{"compound": "beta-Si3N4", "space_group": "P63/m", "system": "N on Si's site, net spin 0 μB at charge +1 and 1 μB at charge 0", "method": "HSE06 hybrid DFT", "(+/0) defect level above the top of the valence band [eV]": 1.15, "donor ionization energy (+/0) [eV]": 4.61}
{"compound": "B-Nb2O5", "system": "substitutional Ca impurity at the Nb site", "method": "DD-RSH-CAM", "(−/2−) defect level above the top of the valence band [eV]": 1.61, "(−/2−) defect level below the bottom of the conduction band [eV]": 3.35, "(2−/3−) defect level above the top of the valence band [eV]": 2.20, "(2−/3−) defect level below the bottom of the conduction band [eV]": 2.76}
{"compound": "ferroelectric orthorhombic ZrO2", "system": "substitutional As impurity at the Zr site", "method": "r²SCAN with HSE06 band edges", "remark": "the host's gap may be too narrow; this method missed its lab check", "(+/−) defect level above the top of the valence band [eV]": 2.48, "(+/−) defect level below the bottom of the conduction band [eV]": 3.02}
{"compound": "extra indium atom in a low-density model of amorphous SiO2", "system": "mean over cells' lowest sites", "method": "PBEsol on r²SCAN geometries", "remark": "not checked against measurements; the glass is a bond-switching model", "(+/0) defect level above the top of the valence band [eV]": 4.64}
{"compound": "a vacancy of S in free-standing monolayer PdS2 (pentagonal)", "method": "rev-vdW-DF2", "remark": "such values missed their lab check", "(−/2−) defect level above the top of the valence band [eV]": 2.01, "(−/2−) defect level below the bottom of the conduction band [eV]": -0.71, "Fermi-level position of the -1/-2 charge-state transition, with the vacuum level as zero [eV]": -3.77}
{"compound": "polar orthorhombic HfO2", "space_group": "Pca21", "system": "substitutional As impurity at the O site, on the 4a site with 3 Hf + 1 O neighbours at a mean 2.21 Å", "method": "HSE06 hybrid DFT", "remark": "the host's gap may be too narrow; not checked against measurements", "(3+/+) defect level above the top of the valence band [eV]": 2.56, "(3+/+) defect level below the bottom of the conduction band [eV]": 3.51}
{"compound": "ordered Ga0.125Al0.875N", "space_group": "Cm", "system": "substitutional Ta impurity at the Ga site, an ordered alloy", "method": "HSE06 hybrid DFT", "remark": "spin-orbit coupling matters here, and is left out; less sure for a partly filled d or f shell; the host's gap may be too narrow", "(2+/+) defect level above the top of the valence band [eV]": 3.29, "(2+/+) defect level below the bottom of the conduction band [eV]": 1.94, "(+/0) defect level above the top of the valence band [eV]": 3.99, "donor ionization energy (+/0) [eV]": 1.24, "acceptor ionization energy (0/−) [eV]": 5.10, "(0/−) defect level below the bottom of the conduction band [eV]": 0.13}
{"compound": "cubic Y2O3", "space_group": "Ia-3", "system": "As on O's site", "method": "G0W0 from r²SCAN + r²SCAN relaxation energies", "remark": "the host's gap may be too narrow; not converged with the cell's size; not checked against measurements", "(+/−) defect level above the top of the valence band [eV]": 3.73}